First-principles data

MoWN₂ (P3m1), +3% (101̄0) biaxial strain, out-of-plane dimension fixed by r2SCAN meta-GGA (remark: doubtful: the average over energy may be far from the value at the Fermi level itself, and can even change the other way) → DOS within ~0.2 eV of E_F 0.720 states/eV per atom
SnNiAuIn (P3m1) by DFT-LDA → DOS within ~0.2 eV of E_F 0.488 states/eV per atom, Fermi velocity averaged over the Fermi surface 7.754 10⁵ m/s
MoAlB MAB phase (Cmcm), at 5 GPa by rev-vdW-DF2 → DOS within ~0.2 eV of E_F 0.230 states/eV per atom
Zr₂Hf₃N₅ (Immm), +2% (100) biaxial strain, out-of-plane dimension fixed by DFT (PBE) → DOS within ~0.2 eV of E_F 0.323 states/eV per atom, strain energy E_s 16.92 meV atom⁻¹, avg. in-plane stress (+ = tension) 11.20 GPa
RuCr₃As₄ (P2/m) by r2SCAN meta-GGA → DOS within ~0.2 eV of E_F 0.442 states/eV per atom, near-E_F spin polarization 40.98 %, maximum site-projected spin moment 2.820 μ_B
W7Mo (P-4m2), +2% uniaxial strain along [110] by DFT (PBEsol) (remark: doubtful) → DOS within ~0.2 eV of E_F 0.403 states/eV per atom
SbGa₂P₃ (I4̄m2) by r2SCAN meta-GGA → DOS within ~0.2 eV of E_F 0.355 states/eV per atom
SnGa (Pm3̄m) by DFT (PBE) → DOS within ~0.2 eV of E_F 0.487 states/eV per atom, Fermi velocity averaged over the Fermi surface 13.42 10⁵ m/s, relative total energy (Imm2 phase taken as zero) -8.28 meV atom⁻¹
rock-salt hafnium mononitride (Fm3̄m), +3.6% (111) biaxial strain, out-of-plane dimension fixed by SCAN → DOS within ~0.2 eV of E_F 0.313 states/eV per atom, Fermi velocity averaged over the Fermi surface 10.53 10⁵ m/s
Ni₂CoIrSi₄ (Pm) by DFT (PBE) → DOS within ~0.2 eV of E_F 0.372 states/eV per atom
Pd₂Ru₃Ge₂Si₃ (Cmmm), at 1.5 GPa by WC → DOS within ~0.2 eV of E_F 0.318 states/eV per atom
Ge₂SbGaTe₅ (P3m1), (0001)-plane biaxial strain: +0.8% by rev-vdW-DF2 → DOS within ~0.2 eV of E_F 0.278 states/eV per atom, strain energy E_s 0.658 meV atom⁻¹, avg. in-plane stress (+ = tension) 0.512 GPa
Ga₂Cd₃Pt₃ (Pmm2), at 16 GPa by DFT (PBEsol) → DOS within ~0.2 eV of E_F 0.329 states/eV per atom
Al₂Ga₂N₃As (Pm) by DFT (PBEsol) → DOS within ~0.2 eV of E_F 0.028 states/eV per atom
CuS (P42/mmc), -1% uniaxial strain along [110] by DFT-LDA → DOS within ~0.2 eV of E_F 0.359 states/eV per atom, Fermi velocity averaged over the Fermi surface 6.702 10⁵ m/s, strain energy E_s -0.146 meV atom⁻¹, uniaxial stress σ (positive in tension) 0.274 GPa
VNb₂HfC₄ (R3m), +1% (0001) biaxial strain, out-of-plane dimension fixed by rev-vdW-DF2 → DOS within ~0.2 eV of E_F 0.431 states/eV per atom, strain energy E_s 4.709 meV atom⁻¹, avg. in-plane stress (+ = tension) 6.554 GPa
bcc Fe (Im-3m) by DFT (PBE) → DOS within ~0.2 eV of E_F 0.962 states/eV per atom, Fermi velocity averaged over the Fermi surface 3.936 10⁵ m/s, near-E_F spin polarization 47.38 %, maximum site-projected spin moment 2.232 μ_B [experiment: ordered moment 2.22 μB (bcc, for Fe, polarised neutron diffraction)]
V₂CN (P4/mmm), -2.4% (110) biaxial strain, out-of-plane dimension fixed by DFT (PBE) → DOS within ~0.2 eV of E_F 0.624 states/eV per atom, Fermi velocity averaged over the Fermi surface 4.741 10⁵ m/s, strain energy E_s 27.30 meV atom⁻¹, avg. in-plane stress (+ = tension) -21.96 GPa
MnCoNi6 (Pmm2) by DFT-LDA → DOS within ~0.2 eV of E_F 1.266 states/eV per atom, near-E_F spin polarization -46.29 %, maximum site-projected spin moment 2.889 μ_B
Tl₂Ba (P6₃/mmc) by DFT (PBEsol) (remark: doubtful) → DOS within ~0.2 eV of E_F 0.182 states/eV per atom
AlLi₃ (I4/mmm) by rSCAN → DOS within ~0.2 eV of E_F 0.359 states/eV per atom, Fermi velocity averaged over the Fermi surface 7.388 10⁵ m/s
CuNiMn₂Sb₂ (R3m) by r2SCAN meta-GGA → DOS within ~0.2 eV of E_F 0.190 states/eV per atom, near-E_F spin polarization 66.64 %, maximum site-projected spin moment 4.141 μ_B
Ni₃PdSi₄ (Pm), (001)-plane biaxial strain: +0.75% by DFT (PBE) → DOS within ~0.2 eV of E_F 0.260 states/eV per atom
CuTi (P6̄m2), -2.4% (0001) biaxial strain, out-of-plane dimension fixed by DFT-LDA → DOS within ~0.2 eV of E_F 0.861 states/eV per atom, Fermi velocity averaged over the Fermi surface 3.438 10⁵ m/s